Simulation summary

Calculations on the strontium yttrium gallium oxide SrYGaO₄ in I4mm, No. 107 (P = 8 GPa) with HSE06@PBE yield a theoretical E_g^dir of 6.007 eV.
Calculations on the magnesium cadmium oxide MgCd₂O₃ in P3̄m1, No. 164 (under biaxial strain of -2% in the (0001) plane) with MACE-MPA-0 (machine-learned potential) (remark: without LO-TO splitting) yield a highest-frequency Γ mode without LO–TO splitting of 505 1/cm.
Calculations on an ultrathin sheet of magnesium lead oxide MgPbO₂ (-1.5% equibiaxial in-plane strain) with PET-OMAD-S (machine-learned potential) yield an E(ε) − E(0) of 5.154 meV/atom and a mean in-plane 2D stress (positive = tensile) of -1.454 N/m.
Calculations on ordered W₀.₅Mo₀.₅B₂ in R3̄m, No. 166 (under biaxial strain of -0.75% in the (101̄0) plane) with LDA yield a theoretical electronic band gap of 0.00 eV.
With PBE, we obtain for the scandium yttrium nitride Sc₂YN₃ in P3̄m1, No. 164 a bulk modulus of 182 GPa.
Calculations on ordered Hg₀.₅Zn₀.₅Te in R3̄m, No. 166 (using the CdZnTe₂ cell parameters) with PBEsol yield a near-Fermi-level density of states (DOS, window half-width ≈ 0.2 eV) of 0.572 states/eV per atom and an average Fermi velocity of 6.649 10⁵ m/s.
With PBEsol, we obtain for VRuO4 in Cmmm (+1% biaxial strain in the (001) plane) a near-Fermi-level density of states (DOS, window half-width ≈ 0.2 eV) of 0.564 states/eV per atom, an E(ε) − E(0) of 2.572 meV/atom and an avg. in-plane stress (+ = tension) of 4.539 GPa.
With optB88-vdW, we obtain for an ultrathin sheet of Sc₂SeTe₂ (uniaxial strain ε_yy = +3%, y in-plane and ⊥ shortest lattice vector) (remark: doubtful) an electron affinity (EA) of 4.42 eV.
With PBE, we obtain for an ultrathin sheet of InTeI (uniaxially strained by +3% along a shortest lattice vector, transverse dimensions unchanged) a mean distance to the closest neighbouring atom of 2.789 Å, a thickness t measured between outermost atomic centres of 4.987 Å, a min. Te–1NN distance of 2.858 Å and a longest Te–X distance (X = first-shell neighbor) of 2.898 Å.
Calculations on BaAlPb in P-6m2 with vdW-DF2 (remark: without LO-TO splitting) yield a highest-frequency Γ mode without LO–TO splitting of 222 1/cm.
Calculations on GeSi5 in P3m1 with r2SCAN yield an enthalpy of formation of 0.01 eV atom⁻¹.
With HSE06, we obtain for In4P2AsSb in P-4m2 (-1.5% biaxial strain in the (001) plane) a theoretical E_g^dir of 0.419 eV.